According to DFT-r2SCAN, Hf2ZrNiPd3As4 in Pm has a formation enthalpy of -0.85 eV/atom.